La6Zn2O10(O2) [Cm, monoclinic]
functional: the study of doping limits (r²SCAN, against HSE06's band edges)
p-type doping limit above the valence-band top: 0.75 eV

α-Zr2N2S
functional: the study of doping limits (r²SCAN+rVV10, against HSE06's band edges)
p-type doping limit above the valence-band top: 0.10 eV
n-type doping limit below the conduction-band bottom: -1.34 eV

CdAlSbSe [Pmn21, orthorhombic]
functional: the study of doping limits (r²SCAN, against HSE06's band edges)
p-type doping limit above the valence-band top: 0.12 eV
n-type doping limit below the conduction-band bottom: 0.13 eV

orthorhombic lanthanum tantalate
functional: the study of doping limits (r²SCAN, against HSE06's band edges)
p-type doping limit above the valence-band top: 1.66 eV

zinc-blende ZnTe
functional: the study of doping limits (r²SCAN, against HSE06's band edges)
p-type doping limit above the valence-band top: -0.56 eV
n-type doping limit below the conduction-band bottom: 0.37 eV
higher doping limit: 0.37 eV

inverse spinel zinc orthostannate [P4122, tetragonal]
functional: the study of doping limits (r²SCAN+rVV10, against HSE06's band edges)
p-type doping limit above the valence-band top: 1.53 eV
n-type doping limit below the conduction-band bottom: -0.639 eV

GaAl2P3 [P3m1, trigonal]
functional: the study of doping limits (r²SCAN, against HSE06's band edges)
p-type doping limit above the valence-band top: -0.20 eV
n-type doping limit below the conduction-band bottom: -0.55 eV
higher doping limit: -0.20 eV

HfSiO4 (hafnium silicate) [I41/amd, tetragonal]
functional: the study of doping limits (r²SCAN, against HSE06's band edges)
p-type doping limit above the valence-band top: 0.90 eV
n-type doping limit below the conduction-band bottom: 0.98 eV

KBaBiWO6 [F-43m, cubic]
functional: the study of doping limits (r²SCAN, against HSE06's band edges)
p-type doping limit above the valence-band top: 1.09 eV

layered perovskite K2SrTa2O7
functional: the study of doping limits (r²SCAN, against HSE06's band edges)
p-type doping limit above the valence-band top: 1.34 eV

Ca3SnF2 [Cmcm]
functional: the study of doping limits (r²SCAN, against HSE06's band edges)
p-type doping limit above the valence-band top: -0.18 eV

CuBe2GaTe4 [I-4, tetragonal]
functional: the study of doping limits (r²SCAN, against HSE06's band edges)
p-type doping limit above the valence-band top: 0.05 eV
n-type doping limit below the conduction-band bottom: 0.64 eV
lower doping limit: 0.05 eV

ScGeO3 [P-31m]
functional: the study of doping limits (r²SCAN, against HSE06's band edges)
p-type doping limit above the valence-band top: 1.66 eV
n-type doping limit below the conduction-band bottom: 0.78 eV

PtSO4 (platinum(II) sulfate) [C2/c, monoclinic]
functional: the study of doping limits (r²SCAN, against HSE06's band edges)
p-type doping limit above the valence-band top: -0.73 eV
n-type doping limit below the conduction-band bottom: 1.82 eV

BaZn2O3 [Cmc21]
functional: the study of doping limits (r²SCAN, against HSE06's band edges)
p-type doping limit above the valence-band top: 0.42 eV
n-type doping limit below the conduction-band bottom: 0.27 eV

ScInS3 [I41/amd, tetragonal]
functional: the study of doping limits (r²SCAN, against HSE06's band edges)
p-type doping limit above the valence-band top: 1.16 eV
n-type doping limit below the conduction-band bottom: -0.02 eV

Ag2S3 [Fdd2, orthorhombic]
functional: the study of doping limits (r²SCAN, against HSE06's band edges)
p-type doping limit above the valence-band top: -0.43 eV

yellow-phase CsSnI3 [Pnma]
functional: the study of doping limits (r²SCAN, against HSE06's band edges)
p-type doping limit above the valence-band top: 0.36 eV

Na2Sn3O7 [Pnma, orthorhombic]
functional: the study of doping limits (r²SCAN, against HSE06's band edges)
p-type doping limit above the valence-band top: 1.63 eV
n-type doping limit below the conduction-band bottom: 0.02 eV

zinc-blende aluminum arsenide
functional: the study of doping limits (r²SCAN+rVV10, against HSE06's band edges)
p-type doping limit above the valence-band top: -0.34 eV
n-type doping limit below the conduction-band bottom: -0.56 eV
lower doping limit: -0.56 eV

GaAlSb2 [I-42d, tetragonal]
functional: the study of doping limits (r²SCAN+rVV10, against HSE06's band edges)
p-type doping limit above the valence-band top: -0.66 eV
n-type doping limit below the conduction-band bottom: 0.09 eV